DFT results

* layered hexagonal (held flat) ZnS with Mg on 33.3% of the cation sites, stress-free, one quasi-random Zn32Mg16S48 cell: r2SCAN+rVV10 Bader charge of Zn (average) 1.01 e, Bader charge of Mg (average) 1.69 e, Bader charge of S (average) -1.24 e
* ZnO in the sodium chloride structure with Na occupying 8.33% of the cation positions and 4.17% of the O positions left vacant to balance the charge, stress-free, one quasi-random Zn44Na4O46 cell: r2SCAN+rVV10 Bader charge of Zn (average) 1.31 e, Bader charge of Na (average) 0.85 e, Bader charge of O (average) -1.33 e
* zincblende ZnS with 25% Mg cation substitution, stress-free, one quasi-random Zn36Mg12S48 cell: r2SCAN+rVV10 Bader charge of Zn (average) 0.97 e, Bader charge of Mg (average) 1.67 e, Bader charge of S (average) -1.14 e
* Be-doped layered hexagonal ZnO (8.33% of cation sites, layers held flat), clamped to the wurtzite phase's (0001) plane at +3% biaxial strain, one quasi-random Zn44Be4O48 cell: r2SCAN+rVV10 Bader charge of Zn (average) 1.31 e, Bader charge of Be (average) 1.76 e, Bader charge of O (average) -1.35 e
* Pca2₁ Hf0.5Zr0.5O2 with 3.12% Zn on cation sites, compensated by vacancies on 1.56% of O sites, clamped to the polar phase's (111) plane at +2% biaxial strain, in its own lowest orientation, one quasi-random Zr16Hf15ZnO63 cell: r2SCAN+rVV10 Bader charge of Zn (average) 1.36 e, Bader charge of Hf (average) 2.73 e, Bader charge of Zr (average) 2.69 e, Bader charge of O (average) -1.35 e
* zinc blende ZnO with Li on 8.33% of the cation sites and Y on 8.33% of the cation sites, stress-free, one quasi-random Zn40Li4Y4O48 cell: r2SCAN+rVV10 Bader charge of Zn (average) 1.27 e, Bader charge of Y (average) 2.13 e, Bader charge of Li (average) 0.89 e, Bader charge of O (average) -1.31 e
* rock salt ZnO with Se on 4.17% of the anion sites, stress-free, Zn48O46Se2 cell: r2SCAN+rVV10 Bader charge of Zn (average) 1.31 e, Bader charge of O (average) -1.33 e, Bader charge of Se (average) -0.86 e